Calculations on the Cl_Te–P_Te center in CdTe with DFT-r2SCAN yield a pair binding energy for Cl_Te• + P_Te′ -> (Cl_Te–P_Te)× (positive if bound) of 0.35 eV. With DFT-r2SCAN, we obtain for ordered MgGeAs₁.₅P₀.₅ (110) [C2] (half a plane of As termination above Mg) a surface energy averaged over both terminations of 0.80 J m⁻², an empty surface state depth below EC of 0.47 eV and an average of the principal surface stresses (mean of both faces, tension positive) of 2.2 N/m. Calculations on Sr₂Ir₄AlSi₃ (101) [P4̄m2] (IrAl termination above IrSi) with DFT-r2SCAN yield an electron work function of 4.75 eV. With DD-RSH-CAM, we obtain for the Li_Mg defect in ordered Mg₀.₅Cd₀.₅O [R3̄m] (remark: further charges may be stable) a trap level Et − Ev (1+/1-) of 1.24 eV and a trap depth Ec − Et (1+/1-) of 2.79 eV. Calculations on the (201) surface of Zn2Te3O8 [C2/c] (ending in Te over O, O, 2 O and Zn) with DFT-r2SCAN yield a Te surface-atom displacement along the outward normal, referenced to the slab center of -0.04 Å. Calculations on NdAuSn (213̄0) [P6₃/mmc] (Au (out of AuSn) termination above Sn (out of AuSn) and 2 Nd) with DFT-r2SCAN yield an E_surf of 1.19 J m⁻². Calculations on the Sbᵢ defect in Sb₂O₃ [Pccn] with r2SCAN with HSE06 band edges yield a trap level Et − Ev (3+/1+) of 1.95 eV, a trap depth Ec − Et (3+/1+) of 1.25 eV, a trap level Et − Ev (1+/3-) of 2.09 eV and a trap depth Ec − Et (1+/3-) of 1.10 eV. Calculations on the v_Sr defect in β-SrCN₂ with r2SCAN with HSE06 band edges (remark: further charges may be stable) yield a luminescence band width at 300 K for capture of an electron by the defect with charge -1 of 0.55 eV. Calculations on the (21-30) surface of ErCuSn [P63/mmc] (ending in Cu (out of CuSn) over Sn (out of CuSn) and 2 Er) with DFT-r2SCAN yield an E_surf of 1.48 J m⁻². Calculations on a dilute Cu solute in Y3Ag2Al7 [R-3m] with DFT-r2SCAN (remark: it replaces Ag; with a chemical potential of -0.32 eV for the replaced atom) yield a ΔH_sol (elemental solute reference) of -0.43 eV. With DFT-HSE06, we obtain for the Hᵢ defect in kesterite Cu₂ZnGeS₄ a trap level Et − Ev (1+/1-) of 1.19 eV and a trap depth Ec − Et (1+/1-) of 0.71 eV. With DFT-r2SCAN, we obtain for CuGa₃P₂Se₂ (114) [P4̄m2] (CuGa₃P₂Se₂ termination above CuGa₃P₂Se₂) a Ga surface-atom displacement along the outward normal, referenced to the slab center of -0.47 Å, a P surface-atom displacement along the outward normal, referenced to the slab center of 0.16 Å and a Cu surface-atom displacement along the outward normal, referenced to the slab center of -0.51 Å. Calculations on an isolated Cr impurity in SrCu₄Sn₂ [I4/mcm] with DFT-r2SCAN (remark: it replaces Cu; with a chemical potential of 0.0 eV for the replaced atom) yield a ΔH_sol (elemental solute reference) of 0.63 eV. With DFT-HSE06, we obtain for palladium diffusing interstitially in polar orthorhombic HfO₂ [Pca2₁] (charge state 0) a [0 0 1] migration barrier of 0.93 eV. Calculations on LaInF₆ (210) [Fm3̄m] (F termination above F, F, LaInF₂ and F) with DFT-r2SCAN yield a calculated surface bandgap Eg of 4.24 eV. Calculations on spinel MgCr₂O₄ (110) (half a plane of O termination above half a plane of Cr, half a plane of O and MgCrO₂, from the bulk band edges) with r2SCAN+U yield an ionization potential of 5.86 eV.